* isolated Ru⁰–Ir⁰ atom pair, lowest electronic state found, relative to the separate atoms: scalar-relativistic MP2 (remark: not checked against measurements; lacks spin-orbit coupling, which matters here; less sure, as one determinant describes the pair poorly; far from CCSD(T), as second order isn't enough) interaction energy at a separation of 2 Å -4.164 eV
* Si(OCH3)(OSiH3)3 + HF → SiF(OCH3)(OSiH3)2 + SiH3(OH) (in water), undissociated molecules at 1 mol/L in pure water, no explicit solvent: LC-ωPBE-D3(BJ)/SMD//B3LYP-D4 (remark: checked against only a few measurements; the continuum hydrates HF too weakly) reaction Gibbs energy ΔrG at 25 °C -23.4 kJ/mol
* Al(CH3CH(CH2)CH3)(dmap) adsorbed on Al/Ni-terminated NiAl(110), dmap: 1-dimethylamino-2-propoxide: rev-vdW-DF2 d_min(Al–Ni), adsorbate Al to surface Ni 2.39 Å, shortest Al_ads–Al_surf distance 2.91 Å, d_min(O–Al), adsorbate O to surface Al 1.92 Å, Al-C bond length of the adsorbed species 2.00 Å, r_max(C–C), adsorbate-internal bonds 1.53 Å, Al-O bond length of the adsorbed species 1.87 Å
* hydrogenated amorphous carbon (a-C:H) with 36% H (modelled as C96H54), one H2O molecule: transition-state theory on rev-vdW-DF2 on r2SCAN+rVV10 geometries (remark: not checked against measurements; the glass is a bond-switching model; may hold only below about 10^3 Pa; for the intact gas, which may also react with the glass; uncertain by an order of magnitude or more; a real film may be far more permeable) common logarithm of the infinite-dilution permeability in mol m⁻¹ s⁻¹ Pa⁻¹ at T = 25 °C (median of 5 supercells) -34.2
* wurtzite GaN (P63mc), As on N's site next to As on N's site, charge 0, atom: As with 4 Ga at 2.24 to 2.27 Å, part of the defect: PBEsol ΔSCF on r2SCAN geometries (remark: such values missed their lab check) As 3d binding energy minus that of arsenic substituting for gallium in charge state +2 -4.72 eV
* the reaction SiH2Br2* → SiHBr2* + H* on Si/Ti-terminated C54-TiSi2(131) (axes a < b < c): RPBE//rev-vdW-DF2 (remark: an adsorbate has partly split; the barrier may be too low, as DFT didn't follow the whole path; it probably has a faster way to split) intrinsic activation energy of the surface step, from the adsorbed reactant 0.39 eV
* amorphous Si3N4 with surface densities of 4.3 NH2 and 4.3 NH per nm², reaction MoF6 → MoF5* + F* at a full inhibitor layer of acetic acid (bound by AcOH + NH2* → C2H3O2* + NH3; 4.3 per nm²), 1.16 nm² cell: HSE06-D3(BJ)//r2SCAN+rVV10 (remark: not checked against measurements; from a constrained structure, not a true saddle; its edge-sharing tetrahedra may be unusually reactive; one patch of a glass that a learned potential made; the slab has a lower form) apparent barrier (transition state vs. separated reactants) -0.01 eV, ΔETS, inhibited minus uninhibited surface, each at its best site 0.55 eV
* the gas-phase dissociation VOBr2⁻ → VBr2 + O⁻: ωB97M-V//ωB97X-D3(BJ) (remark: not checked against measurements; unsure, as CCSD(T) disagrees) ΔE of dissociation at 0 K 7.12 eV
* polar orthorhombic O2Zr, substitutional palladium on the zirconium site: HSE06 (remark: less sure for a partly filled d or f shell; the host's gap may be too narrow) ε(0/−) − Ev 2.01 eV, Ec − ε(0/−) 3.52 eV, ε(−/2−) − Ev 2.68 eV, Ec − ε(−/2−) 2.85 eV, ε(2−/3−) − Ev 3.68 eV, Ec − ε(2−/3−) 1.85 eV
* a-InGaZnO (In:Ga:Zn = 1:4:1), O atom (bonded to 2 Ga and 1 Zn; 3.13 Å from the defect) at an O vacancy holding one H (charge +1; as H on metal; the missing O was bonded to 1 In and 2 Ga; nearest metals Ga at 1.7 Å, Ga at 1.9 Å, In at 2.2 Å, Ga at 3.4 Å and In at 3.4 Å): r2SCAN (remark: such values missed their lab check; a learned potential made the glass; the sign means little, as η is near 1) C_Q (e²qQ/h) of ¹⁷O -3.84 MHz, EFG tensor asymmetry 0.98
* hafnon (HfO4Si), vacancy–hydrogen complex (Vac_Hf–H_i), charge 0, spin 1/2, about C1 symmetry, nucleus: Hf with 8 O at 2.11 to 2.26 Å, 4.59 Å from the atom with the most spin: DD-PBE0 on HSE06 geometries (remark: this charge is never the stable one) atomic spin population (Voronoi partitioning) -0.001 electrons
* elementary step cyclo[C(CHC)CH(O)CHCCHCH]* → cyclo[C(CHC)CH(O)CHCCCH]* + H* on the Ru(10-11) surface: harmonic transition-state theory on optB88-vdW//rev-vdW-DF2 (remark: the same calculation in rev-vdW-DF2 missed its lab check on barriers) base-10 logarithm of the forward reaction rate constant in s⁻¹ at 200 °C 6.6, base-10 logarithm of the forward reaction rate constant in s⁻¹ at 300 °C 7.8, base-10 logarithm of the forward reaction rate constant in s⁻¹ at 400 °C 8.6, log10 kb (s⁻¹ per site, unit coverages) at 300 °C 7.2
* diamond cubic Si (Fd-3m), Mn on Si's site, net spin 4 μB at charge -1 and 5 μB at charge -2: HISS (remark: such barriers missed their lab check, and real ones can be far lower) classical electron-capture energy barrier from the crossing of the configuration-coordinate curves, initial charge -1 0.06 eV, Marcus barrier height for electron trapping at the defect with charge -1 0.06 eV, nonradiative hole capture barrier in the Marcus approximation, charge state -2 before capture 2.34 eV
* AsH3 on clean Mo(110), coverage 0.89 per nm², intact: rev-vdW-DF2 (remark: the same calculation in r2SCAN+rVV10 missed its lab check; at best metastable, as a reacted form is lower in r2SCAN+rVV10) E_ads (negative for stable adsorption) -1.04 eV
* Ir (Fm-3m, no. 225), B at a vacancy trap site, vacancies in equilibrium, under 1 bar each of B2H6 and H2, if no compound forms: RPBE on rescaled r2SCAN geometries (remark: not checked against measurements; beyond the dilute limit, so only a formal value) log10 of the equilibrium concentration of dissolved B in atoms per host atom at 800 °C 0.2
* amorphous-phase InGaZnO4, O atom (bonded to 1 In, 1 Ga and 1 Zn; 3.92 Å from the defect) at an O vacancy holding one H (charge +1; as H on metal; the missing O was bonded to 2 Ga and 1 Zn; nearest metals Zn at 2.2 Å, Ga at 2.2 Å, Ga at 2.4 Å, Zn at 2.8 Å and Ga at 3.2 Å): r2SCAN (remark: such values missed their lab check; a learned potential made the glass) C_Q (e²qQ/h) of ¹⁷O 3.33 MHz, EFG tensor asymmetry 0.52
* gaseous tetrakis(dimethylamido)tin (Sn(NMe2)4), Sn atom (bonded to 4 N), isolated molecule: r2SCAN+rVV10 Sn–N bond length 2.03 Å
* gaseous SiCl(OH), name: chloro(hydroxo)silicon: ωB97M-V without VV10//ωB97X-D3(BJ) (remark: not checked against measurements) rotationally averaged electronic polarisability in the static limit 7.20 Å^3
* vitreous Sc2O3, reaction Sc-O + H2O → Sc-OH + H-O of one molecule with one Sc-O bond, lowest found in a search over such bonds: r2SCAN+rVV10 (remark: barely checked against measurements; a learned potential made the glass; probably about 0.2 eV too low, to judge by coupled cluster on molecules; the search is unsure in glasses with a metal; the molecule may have easier ways to react; the attacked bond doesn't fully break) reaction barrier measured from the free molecule and the empty glass -0.17 eV
* Ruddlesden-Popper-type Sr3Ti2O7, (001) film clamped to the lattice of SrRuO3, space group I4/mmm, the ideal Ruddlesden-Popper cell's axes a ≤ b: r2SCAN+rVV10 (remark: not checked against measurements) a 3.910 Å, length of lattice vector b 3.910 Å, unit cell parameter c 20.228 Å, volume per formula unit 154.60 Å^3, mean bridging-anion bond angle between neighbouring octahedra 178.6 degrees
* reaction IrH2(g) + e⁻ → IrH⁺(g) + H(g) + 2e⁻: PBE0-D3(BJ)//ωB97X-D3(BJ) (remark: not checked against measurements) 0 K thermochemical limit for the reaction 11.80 eV
* ZnO (P63mc) at a doping level of 2.6×10²¹ cm⁻³ (6.25% substitution of Zn by Sb), periodic array of neutral dopants, at the undoped r2SCAN lattice, site symmetry 1: r2SCAN (remark: not checked against measurements; another form is close in energy, and other methods may prefer it) avg. NN bond length at the Sb atom 2.176 Å, smallest first-neighbour distance around antimony 1.984 Å, longest bond length around Sb 2.704 Å, magnitude of the Sb off-centring from the lattice site 0.42 Å, mean NN distance dNN of the replaced atom (undoped host) 1.973 Å, direction-averaged linear strain of the lattice at zero stress 0.855 %
* Ta(NMe2)5 adsorbed on bare AlN(10-10), coverage 0.59 per nm², reacted: split into TaC8H24N4 (on Al and N) and C2H6N (on Al), 1 Ta-N bond opened: RPBE-D3//r2SCAN+rVV10 (remark: not checked against measurements; other products may be lower) energy of reactive adsorption from the gas phase, negative for exothermic adsorption -4.85 eV
* monoclinic HfO2, substitutional lithium on the hafnium site, charge -2, spin 1/2, about C1 symmetry, nucleus: Li with 5 O at 1.93 to 2.27 Å, part of the defect, 2.18 Å from the atom with the most spin: DD-PBE0 on HSE06 geometries (remark: this charge is never the stable one) contact hyperfine coupling to the lithium-7 nucleus -1.69 MHz, axial component b of the ⁷Li hyperfine tensor (A∥ = A_iso + 2b) 2.13 MHz, ⁷Li quadrupolar coupling constant CQ -0.08 MHz, atomic spin population (Voronoi partitioning) -0.003 electrons
* isolated Na⁰–Sc⁰ atom pair, lowest electronic state found, relative to the separate atoms: scalar-relativistic CCSD(T) (remark: not checked against measurements) interaction energy at a separation of 0.125 Å 11457.4 eV, interaction energy at a separation of 0.15 Å 8354.4 eV, interaction energy at a separation of 0.2 Å 4812.3 eV, interaction energy at a separation of 0.25 Å 3009.4 eV, interaction energy at a separation of 0.3 Å 2023.3 eV, interaction energy at a separation of 0.35 Å 1444.2 eV
* layered hexagonal phase of AlN containing magnesium at 25% and silicon at 25% of the cation sites, constrained to stay flat, stress-free, one quasi-random Al24Mg12Si12N48 cell: r2SCAN+rVV10 effective coordination number of N 4.2, average bond length of N 1.919 Å
* freestanding (100)-oriented rutile SnO2 (P42/mnm) film 6 cation layers thick, 2×1 cell, with 2 HCl taken up on each face per 30 Å² cell: LDA on r2SCAN+rVV10 geometries (remark: not checked against measurements; sensitive to the arrangement of H) magnitude of the vacuum-level offset between the two faces 0.00 eV
* gaseous CoCl3, name: cobalt trichloride: ωB97M-V without VV10//ωB97X-D3(BJ) dipole moment 0.00 D
* amorphous hydrogenated silicon carbonitride (a-SiCN:H) containing 21 at.% hydrogen (Si46N32C26H28 model), reaction Si-H + HF → Si-F + H2 of one molecule with one Si-H bond, at one 1.49 Å bond picked for a low transition state, with the attacked Si bonded to 1 H, 1 N and 2 C, and the leaving H to 1 Si, with the molecule beside it, before it reacts: r2SCAN+rVV10 (remark: the glass is a bond-switching model; other bonds change too) distance between the attacked Si and the leaving H 1.62 Å, Si(attacked)–F(molecule) distance 3.44 Å, internuclear distance r from the transferred H to the F of the attacking molecule 1.01 Å, leaving-H to transferred-H distance 1.19 Å
* intermediate in the aqueous cleavage of the Ge-O bond of GeH3-OH by H3PO4, 3 further explicit waters, etchant at 1 mol/L, associative path; at this point: adduct: ωB97M-V/SMD//B3LYP-D4 Ge–O(leaving group) Wiberg bond index 0.27, intrinsic atomic orbital (IAO) charge on the Ge center 0.80 e, IAO atomic charge on the departing O atom -0.70 e
* amorphous SiO2 with 4.1 OH per nm², tricarbonyl(trimethylenemethane)ruthenium adsorbed on a full inhibitor layer of (dimethylamino)trimethylsilane (bound by SiMe3(NMe2) + H* → SiC3H9* + C2H7N; 2.8 per nm²), 1.45 nm² cell, gas at 10 Pa: transition-state theory on HSE06-D3(BJ)//r2SCAN+rVV10 (remark: not checked against measurements; one patch of a glass that a learned potential made; the slab has a lower form; with estimated vibrations) log10 of the equilibrium site occupancy (fraction of sites) by the intact molecule at 250 °C, neglecting reactions -9.0
* the reaction CH3CH* → CH2CH* + H* on Si-terminated PtSi(011) (axes b < a < c): rev-vdW-DF2 transition-state C–H bond length for the bond being broken 1.35 Å, rigid-slab imaginary frequency at the first-order saddle point, given as a positive number 835 cm⁻¹, net adsorbate charge at the transition state from Bader analysis -0.82 e, E_ZPE(TS) − E_ZPE(IS) -0.15 eV